Simulation summary

## CuPdZnGa (space group F-43m, no. 216)
r²SCAN results
density: 9.342 g/cm^3
average nearest-neighbour interatomic distance: 2.602 angstrom
lattice constant a: 6.008 angstrom
average distance from the Cu site to its 8 nearest neighbors: 2.602 angstrom

## ZnTeO4 (space group P2/c), +3.6% biaxial strain in the (010) plane, other dimensions held
r²SCAN results
remark: without LO-TO splitting
top zone-centre optical mode: 722 1/cm

## Li₄BaBi₂ (space group R-3m, no. 166)
r²SCAN results
computed band gap: 0.8 eV

## CaCdCu₄O₆ (space group Pmm2, no. 25), +3% (100) biaxial strain
r²SCAN results
strain component in the direction normal to (100): -1.725 %

## ordered AlP₀.₅As₀.₅ (space group P3m1, no. 156)
DD-r²SCANH results
computed band gap: 2.6 eV

## ordered Si₀.₅Ge₀.₅O₂ (space group P2₁2₁2, no. 18)
PBEsol results
ΔEf: -2.2 eV per atom

## Ti₃Cu₂ (space group I4/mmm, no. 139)
PET-OMat-S (machine-learned potential) results
bulk modulus K: 119 GPa

## Cd₇S₂Se₂Te₃ (space group C2/m, no. 12)
r²SCAN results
volume per atom: 24 Å^3/atom

## N₃SO₂F (space group Cc, no. 9), external pressure of 0.5 GPa
LDA results
volume per atom: 13 Å^3/atom

## Co₃NiRu₄ (space group Im-3m, no. 229)
HSE06 results
remark: doubtful
lowest Γ-point phonon frequency excluding acoustic modes (imaginary reported as negative): 69.63 1/cm

## BaScLiSSe₂ (space group Cmcm, no. 63), +2% (100) biaxial strain
r²SCAN results
ε(0): 19

## W₂Ru₃Ag₃ (space group Amm2, no. 38), using the W₂Ru₃Ir₃ cell parameters
r²SCAN+SOC results
electronic DOS in a window of about ±0.2 eV centered on the Fermi energy: 0.587 states/eV per atom

## VIrGa (space group I4mm, no. 107)
HSE03 results
volume per atom: 14 Å^3/atom

## RbCrF6 (space group R-3), -1.2% biaxial strain in the (0001) plane
MACE-MPA-0 (machine-learned potential) results
remark: doubtful
volume per atom: 19 Å^3/atom

## Li4GaBr5 (space group I4/m)
PET-OMat-S (machine-learned potential) results
lowest Γ-point phonon frequency excluding acoustic modes (imaginary reported as negative): -80.33 1/cm

## CdSbO₂F (space group P2₁/m, no. 11), +1% (100) biaxial strain
r²SCAN+D3(BJ) results
remark: without LO-TO splitting
top zone-centre optical mode: 670 1/cm

## MgPd₂Al (space group Fm-3m, no. 225)
PBEsol results
electronic DOS in a window of about ±0.2 eV centered on the Fermi energy: 0.379 states/eV per atom
mean magnitude of the group velocity on the Fermi surface: 9.210 10⁵ m/s
free-carrier plasma energy averaged over all directions: 8.048 eV
directionally averaged resistivity–mean free path product: 7.658 10⁻¹⁶ Ω m²

## CaTi₂Ir₂ (space group I4/mmm, no. 139)
r²SCAN-L results
ΔEf: -0.8 eV per atom

## Ba2SrS3 (space group Immm)
HSE06 results
lattice constant a: 4.436 angstrom
length of lattice vector b: 6.303 angstrom
length of lattice vector c: 13.35 angstrom
density: 4.079 g/cm^3
average nearest-neighbour interatomic distance: 3.103 angstrom

## GaAlS₂Se (space group Cm, no. 8)
QSGW results
computed band gap: 3.9 eV

## RbLi₂InBr₅Cl (space group P1, no. 1)
r²SCAN results
lattice constant a: 6.748 angstrom
length of lattice vector b: 6.760 angstrom
length of lattice vector c: 8.871 angstrom
density: 3.353 g/cm^3
average nearest-neighbour interatomic distance: 2.693 angstrom
distance from rubidium to the closest atom in its first coordination shell: 3.272 angstrom

## NiGaO₃ (space group P6₃/mmc, no. 194)
HSE06 results
computed band gap: 0.0 eV

## MgAu₂Sn (space group Fm-3m, no. 225)
HISS+SOC results
remark: without LO-TO splitting
top zone-centre optical mode: 188 1/cm

## B2 MnPd (space group Pm-3m), -1% biaxial strain in the (110) plane
r²SCAN results
remark: not the ground state; without LO-TO splitting
top zone-centre optical mode: 218 1/cm